DFT results

RPA on r2SCAN's orbitals run on interstitial K in amorphous Ta₃N₅, charge state q = +1, arithmetic mean over cells (remark: not checked against measurements; a learned potential made the glass; a lower path may be missing; the glass settles at the lowest site, which raises the barrier; from 1 of 2 cells) finished: shift relative to r2SCAN in the migration barrier over 10 Å from the lowest site = -0.02 eV